Calculated properties

[DFT-PBEsol] VZr2CN2 (I4mm), on the lattice of HfZr2CN2: average nearest-neighbor distance = 2.198 angstrom, average of the 6 shortest interatomic distances from the V site = 2.260 angstrom
[PET-OMAD-S (machine-learned potential)] ordered Hg0.5Zn0.5S (P3m1, no. 156): isotropic shear modulus μ (Hill approximation) = 22.08 GPa, aggregate Young's modulus Y (VRH) = 59.49 GPa, C11 = 89.39 GPa, C12 = 49.95 GPa, C13 = 46.77 GPa, C33 = 123.2 GPa